According to BSE on r2SCAN, CuTaCOF$_6$ (space group No. 198) (element: O) has a depth of the O K edge's first peak under the conduction band by the Bethe-Salpeter equation of 5.9 eV and a linear dichroism of the O K edge of 0.00 Mb.

At the BSE on r2SCAN level, TaOI$_3$ (space group No. 11) (element: O) shows a depth of the O K edge's first peak under the conduction band by the Bethe-Salpeter equation of 0.8 eV and a linear dichroism of the O K edge of 5.22 Mb.

At the BSE on r2SCAN level, α-WO$_3$ (space group No. 129) (element: O, site: O1) shows a depth of the O K edge's first peak under the conduction band by the Bethe-Salpeter equation of -0.1 eV and a linear dichroism of the O K edge of 4.08 Mb.

At the BSE on r2SCAN level, Cs3KNa2Y2(O2)F10 (space group C2/c) (element: O) shows a depth of the O K edge's first peak under the conduction band by the Bethe-Salpeter equation of 5.9 eV and a linear dichroism of the O K edge of 17.26 Mb.

At the BSE on r2SCAN level, CsNaY$_3$(O$_2$)F$_9$ (space group No. 40) (element: O) shows a depth of the O K edge's first peak under the conduction band by the Bethe-Salpeter equation of 5.9 eV and a linear dichroism of the O K edge of 18.10 Mb.